Simulation summary

## InIrHfMg (P4mm)
r2SCAN meta-GGA results
resistivity × MFP, worst axis: 68.3 ×10⁻¹⁶ Ω m²